Within r²SCAN+rVV10, YInSnBr6 [P312] is found to have an n-type DOS effective mass of 3.1 m0, a 300 K effective density of conduction-band states NC of 1.4e+20 per cm³, an energy offset of the second conduction band from the first of 0.00 eV, a hole effective mass of 1.2 m0, a mh* (DOS) of 1.4 m0 and an effective valence band density of states (300 K) of 4.3e+19 per cm³.
Within DFT (r2SCAN), Bi3In4S10 [P-1] is found to have an n-type DOS effective mass of 0.46 m0, a 300 K effective density of conduction-band states NC of 7.9e+18 per cm³, an energy offset of the second conduction band from the first of 0.01 eV, a hole effective mass of 1.9 m0, a mh* (DOS) of 1.8 m0 and an effective valence band density of states (300 K) of 6e+19 per cm³.
NaCo2TeO6 [R3] was studied in r²SCAN+U, where its n-type DOS effective mass equals 12 m0, its 300 K effective density of conduction-band states NC equals 1.1e+21 per cm³, its spacing of the two lowest conduction bands in the spin channel of the CBM equals 0.19 eV, its exchange splitting between the conduction band minima of the two spin channels equals 0.02 eV, its hole effective mass equals 5.5 m0 and its mh* (DOS) equals 11 m0.
Ba2Ge [Pnma] was studied in DFT (r2SCAN), where its n-type DOS effective mass equals 0.34 m0, its 300 K effective density of conduction-band states NC equals 4.9e+18 per cm³, its energy offset of the second conduction band from the first equals 0.57 eV, its hole effective mass equals 0.47 m0, its mh* (DOS) equals 0.68 m0 and its effective valence band density of states (300 K) equals 1.4e+19 per cm³.
Within r²SCAN+U, CaLaCrWO6 [Pc] is found to have an n-type DOS effective mass of 3.9 m0, a 300 K effective density of conduction-band states NC of 1.9e+20 per cm³, a spacing of the two lowest conduction bands in the spin channel of the CBM of 0.00 eV, an exchange splitting between the conduction band minima of the two spin channels of 0.02 eV, a hole effective mass of 3.0 m0 and a mh* (DOS) of 4.0 m0.
Rb2CeCl4F2 [C2/m] was studied in r²SCAN+rVV10, where its n-type DOS effective mass equals 45 m0, its 300 K effective density of conduction-band states NC equals 7.5e+21 per cm³, its energy offset of the second conduction band from the first equals 0.15 eV, its hole effective mass equals 3.0 m0, its mh* (DOS) equals 4.4 m0 and its effective valence band density of states (300 K) equals 2.3e+20 per cm³.
Cs5NaAs2 [P63/mmc] was studied in r²SCAN+rVV10, where its n-type DOS effective mass equals 0.24 m0, its 300 K effective density of conduction-band states NC equals 3e+18 per cm³, its energy offset of the second conduction band from the first equals 0.49 eV, its hole effective mass equals 3.0 m0, its mh* (DOS) equals 5.3 m0 and its effective valence band density of states (300 K) equals 3.1e+20 per cm³.
K2SeBr2Cl4 [I4/mmm] was studied in r²SCAN+rVV10, where its n-type DOS effective mass equals 1.1 m0, its 300 K effective density of conduction-band states NC equals 3.1e+19 per cm³, its energy offset of the second conduction band from the first equals 1.21 eV, its hole effective mass equals 1.4 m0, its mh* (DOS) equals 1.8 m0 and its effective valence band density of states (300 K) equals 6e+19 per cm³.
Na2Pd(NO3)4 [P21/c] was studied in DFT (r2SCAN), where its n-type DOS effective mass equals 23 m0, its 300 K effective density of conduction-band states NC equals 2.7e+21 per cm³, its energy offset of the second conduction band from the first equals 0.00 eV, its mh* (DOS) equals 33 m0, its effective valence band density of states (300 K) equals 4.7e+21 per cm³ and its ΔE(VB1–VB2) equals 0.00 eV.
Within DFT (r2SCAN), FrTlF3 [Fm-3m] is found to have an n-type DOS effective mass of 1.8 m0, a 300 K effective density of conduction-band states NC of 6.2e+19 per cm³, an energy offset of the second conduction band from the first of 3.26 eV, a hole effective mass of 1.0 m0, a mh* (DOS) of 3.4 m0 and an effective valence band density of states (300 K) of 1.6e+20 per cm³.
Within r²SCAN+rVV10, C14H14Cl2N4Zn [P21] is found to have an n-type DOS effective mass of 4.2 m0, a 300 K effective density of conduction-band states NC of 2.2e+20 per cm³, an energy offset of the second conduction band from the first of 0.00 eV, a hole effective mass of 7.5 m0, a mh* (DOS) of 8.1 m0 and an effective valence band density of states (300 K) of 5.8e+20 per cm³.
RaTlBi [P3m1] was studied in r²SCAN+rVV10, where its n-type DOS effective mass equals 1.5 m0, its 300 K effective density of conduction-band states NC equals 4.8e+19 per cm³, its energy offset of the second conduction band from the first equals 0.72 eV, its hole effective mass equals 0.42 m0, its mh* (DOS) equals 2.3 m0 and its effective valence band density of states (300 K) equals 9e+19 per cm³.
Within r²SCAN+U, RbCo(SeO4)2 [P-1] is found to have an n-type DOS effective mass of 4.5 m0, a 300 K effective density of conduction-band states NC of 2.4e+20 per cm³, a spacing of the two lowest conduction bands in the spin channel of the CBM of 0.26 eV, an exchange splitting between the conduction band minima of the two spin channels of 2.81 eV, a hole effective mass of 5.5 m0 and a mh* (DOS) of 4.5 m0.
Cs3Fe2Br9 [P63/mmc] was studied in r²SCAN+U+rVV10, where its n-type DOS effective mass equals 7.4 m0, its 300 K effective density of conduction-band states NC equals 5.1e+20 per cm³, its spacing of the two lowest conduction bands in the spin channel of the CBM equals 0.00 eV, its hole effective mass equals 2.5 m0, its mh* (DOS) equals 3.5 m0 and its effective valence band density of states (300 K) equals 1.6e+20 per cm³.
Within DFT (r2SCAN), SrCa(CO3)2 [C2/c] is found to have an n-type DOS effective mass of 3.2 m0, a 300 K effective density of conduction-band states NC of 1.4e+20 per cm³, an energy offset of the second conduction band from the first of 0.28 eV, a hole effective mass of 2.5 m0, a mh* (DOS) of 3.5 m0 and an effective valence band density of states (300 K) of 1.7e+20 per cm³.
Within r²SCAN+rVV10, Ba4SnSb4 [P42/nmc] is found to have an n-type DOS effective mass of 0.79 m0, a 300 K effective density of conduction-band states NC of 1.8e+19 per cm³, an energy offset of the second conduction band from the first of 0.41 eV, a hole effective mass of 0.64 m0, a mh* (DOS) of 1.3 m0 and an effective valence band density of states (300 K) of 3.7e+19 per cm³.